Computed values

| Compound | Symmetry | Theory | Remark | Result |
|---|---|---|---|---|
| Cu8Ba8KP8 | No. 164 | r²SCAN+rVV10 | - | exfoliation energy 36.8 meV/Å²; exfoliation energy without the dispersion term 29.8 meV/Å² |
| Pr3Al3V2O12 | Ia-3d | r2SCAN | 4f moments left out; the magnetic order is undecided | largest atomic moment 1.55 μB; magnetisation 0.19 T; lead of parallel spins over the best other order 1 meV per magnetic atom |
| LaSr4SbTe2Se2 | No. 160 | G0W0 from r²SCAN (with r²SCAN's spin-orbit coupling added) | - | computed least direct gap by G0W0 with spin-orbit coupling 1.95 eV; computed excess of the least direct gap over the band gap by G0W0 with spin-orbit coupling 0.49 eV |
| Hf7B10N2(0001) surface | No. 166 | r2SCAN | - | surface energy 3.10 J/m² |
| Si (silicon) | No. 92 | r²SCAN+rVV10 | - | formation energy 0.05 eV per atom |
| B3Se2S | No. 12 | HSE06 | - | volume 17.7 Å³ per atom |
| Be3Cu2Mg(0001) surface | No. 191 | r2SCAN | - | surface energy 2.00 J/m² |
| In2Pb2SrO8 | No. 11 | r2SCAN | - | density 7.46 g/cm³; energy above competing phases 72 meV/atom; cohesive energy 4.30 eV/atom |